Simulation summary

When interstitial O near the interface of monoclinic HfO2(001) on amorphous SiO2 (5.2 Å into the amorphous SiO2 from interface 2, bonded to 1 O + 2 Si at charge +1, bonded to 2 Si at charge -2) is calculated with r2SCAN (remark: one site in one model; one charge is only metastable; the same calculation in HSE06 missed its lab check), the trap level E_t(+1/0) above E_V of monoclinic HfO₂ is -0.96 eV.